Formula & Case & Theory & Remark & Result \\
\hline
isolated O atom on suspended monolayer h-BN with one B monovacancy & where it comes down on the surface & HSE06-D3(BJ) on r²SCAN+rVV10 geometries & - & total spin magnetic moment 1 μB; computed HOMO–LUMO gap at the Γ point in a periodic sheet of 71 atoms 3.02 eV \\
extra zinc atom in amorphous SiOₓ where x = 1.75 & q = 0, mean over supercells & r2SCAN & the glass is a bond-switching model & saddle-point net spin moment for migration 0 μB; closest-atom distance from Zn in the transition-state configuration for migration 2.58 Å; strain energy of the glass at the transition state of migration 0.35 eV \\
a Ga dangling bond (backed by two As and one O) with Si in place of the Ga near the interface of Al2O3 on cation-terminated In0.5Ga0.5As(001) & 0.4 Å into the In0.5Ga0.5As from interface 1, the upper cation-terminated (001) face of In0.5Ga0.5As against Al2O3 & HSE06 & one site in one model; the defect moves or rebonds away from this site & total spin magnetization in charge state +2 0.00 μB; closest-neighbor bond length of the Si atom, to O, charge state +2 1.575 Å; intrinsic atomic orbital charge, Si atom, q = +2 0.97 e \\
O vacancy with added F near the interface of SiO2 on the polar faces of 4H-SiC & a-SiO$_{2}$, 0.9 Å from interface 1 with the Si-terminated (0001) face of 4H-SiC & HSE06 & one site in one model & total spin magnetization in charge state +1 0.00 μB; closest-neighbor bond length of the F atom, to Si, charge state +1 1.694 Å; intrinsic atomic orbital charge, F atom, q = +1 -0.45 e \\
O vacancy near the o-Hf$_{0.5}$Zr$_{0.5}$O$_{2}$(100)/a-SiO$_{2}$ interface & 0.7 Å into orthorhombic Hf$_{0.5}$Zr$_{0.5}$O$_{2}$ from interface 1, site bonded to 1 Hf + 1 Zr & HSE06 & one site in one model & total spin magnetization in charge state 0 0.00 μB; min. Zr-Hf distance across vacancy (charge state 0) 3.31 Å \\
interstitial H near the GeO$_{2}$/Ge(001) interface & 4.2 Å on the Ge side of interface 1, coordinated by 2 Ge at charge +1 and by 1 Ge at charge -1 & HSE06 & one site in one model & total spin magnetization in charge state +1 0.00 μB; closest-neighbor bond length of the H atom, to Ge, charge state +1 1.664 Å; intrinsic atomic orbital charge, H atom, q = +1 -0.10 e \\
isolated C atom on suspended monolayer h-BN with one N monovacancy & the relaxed defect's two sides differ, and one is called the upper, where it lands from below & HSE06-D3(BJ) on r²SCAN+rVV10 geometries & - & total spin magnetic moment 1 μB; computed HOMO–LUMO gap at the Γ point in a periodic sheet of 71 atoms 2.12 eV \\
Si vacancy near the pseudomorphic Si$_{0.75}$Ge$_{0.25}$/Si(001) interface & 2.1 Å deep in Si$_{0.75}$Ge$_{0.25}$, measured from interface 1, 4-fold coordinated by Si & HSE06 & one site in one model & total spin magnetization in charge state +2 0.00 μB; shortest Si–Si internuclear distance across the vacancy with defect charge q = +2 3.59 Å \\
Ga dangling bond (backed by three N) with added F near the interface of SiO2 on the polar faces of Al0.25Ga0.75N & depth 0.5 Å in Al$_{0.25}$Ga$_{0.75}$N from interface 1 between metal-polar (0001) Al$_{0.25}$Ga$_{0.75}$N and SiO$_{2}$ & HSE06 & one site in one model; the passivant doesn't stay bonded at the defect; the defect moves or rebonds away from this site & total spin magnetization in charge state -2 0.00 μB; closest-neighbor bond length of the F atom, to Al, charge state -2 1.665 Å; intrinsic atomic orbital charge, F atom, q = -2 -0.57 e \\
interstitial oxygen near the interface between amorphous Al$_{2}$O$_{3}$ and the underlying amorphous InGaZnO$_{4}$ & 0.8 Å into the amorphous InGaZnO4 from interface 1, bonded to 1 O at charge +2, bonded to 1 Al + 1 Ga + 1 Zn at charge -2 & HSE06 & one site in one model & total spin magnetization in charge state +2 2 μB; nearest-neighbour distance of the O atom (O–O), q = +2 1.191 Å; intrinsic atomic orbital charge, O atom, q = +2 0.06 e; largest local magnetic moment by Hirshfeld analysis, on O, charge state +2 0.96 μB \\
V_O defect in the interface region of a-Al$_{2}$O$_{3}$ on a-In$_{3}$GaZn$_{2}$O$_{8}$ & at a depth of 5.4 Å in amorphous In$_{3}$GaZn$_{2}$O$_{8}$ from interface 1, with 3 In and 1 Zn nearest neighbors & HSE06 & one site in one model & total spin magnetization in charge state +2 0.00 μB; min. In-Zn distance across vacancy (charge state +2) 3.18 Å \\
oxygen vacancy near the Si$_{4}$O$_{5}$N$_{2}$/Si(001) interface & distance to interface 2 = 2.7 Å, in a-Si$_{4}$O$_{5}$N$_{2}$, Si coordination number 2 & HSE06 & one site in one model & total spin magnetization in charge state +1 1 μB; shortest Si–Si internuclear distance across the vacancy with defect charge q = +1 4.31 Å; largest local magnetic moment by Hirshfeld analysis, on Si, charge state +1 0.68 μB \\